DFT results

Al1 N1, Mg-vacancy pair (MgAl–VN), charge +1, spin 1/2, about Cs symmetry, nucleus: Al with 4 N at 1.84 to 1.90 Å, 3.16 Å from the atom with the most spin
functional: PBEsol on HSE06 geometries
quadrupole coupling eQVzz/h of ²⁷Al: -4.26 MHz
net spin on the atom (in its Voronoi cell): 0.005 electrons

α-Al2O3, C-Ga pair (CAl–GaAl), charge +3, spin 1, about C1 symmetry, nucleus: Al with 6 O at 1.83 to 2.00 Å, 3.26 Å from the atom with the most spin
functional: HSE
remark: the sign means little, as η is near 1
quadrupole coupling eQVzz/h of ²⁷Al: -3.04 MHz
field-gradient asymmetry η: 0.94

N2 O1 Si2 (space group Cmc2_1), Al-B pair (AlSi–BSi), charge -1, spin 1/2, about C1 symmetry, nucleus: Al with 1 O at 1.71 Å and 3 N at 1.80 to 1.90 Å, part of the defect, 1.9 Å from the atom with the most spin
functional: DD-PBE0 on HSE06 geometries
remark: the sign means little, as η is near 1
quadrupole coupling eQVzz/h of ²⁷Al: 5.71 MHz

hexagonal La2O3, Al-Al pair (AlLa–AlLa), charge +1, spin 1/2, about C1 symmetry, nucleus: Al with 4 O at 1.77 to 1.86 Å and 1 Al at 2.65 Å, part of the defect, 5.96 Å from the atom with the most spin
functional: PBEsol on HSE06 geometries
quadrupole coupling eQVzz/h of ²⁷Al: 11.6 MHz
net spin on the atom (in its Voronoi cell): 0.000 electrons